Simulation summary

With r2SCAN on r2SCAN+rVV10 geometries, we obtain for a surface Hf atom (bonded to 6 O; 0.7 Å below the adsorbate-free surface's top heavy atom) beside intact adsorbed Mo(CO)6 on clean m-HfO2(001) (coverage 0.95 per nm²) (remark: the surface is metastable, as it has a lower form; a bond of the surface opens) an initial-state Bader charge of Hf (no core hole) of 2.62 e and a Bader charge of Hf with the core hole (hole charge included) of 2.75 e. Calculations on Hf on Zr's site next to a vacancy of O in monoclinic ZrO2 [P21/c] (charge 0, on the O site with 4 Zr at 2.15 to 2.27 Å, atom: Hf with 6 O at 2.02 to 2.24 Å, part of the defect) with r²SCAN (remark: the vacancy's electrons may be shared out unevenly) yield a ground-state partial charge on hafnium from Bader analysis of 2.50 e. With r²SCAN, we obtain for Hf on W's site in W2C [P-31m] a net Bader charge of hafnium of 1.67 e, an atomic magnetic moment of hafnium of 0 μ_B, a defect relaxation volume of 3.9 Å³ and a minimum Hf-C distance of 2.18 angstrom.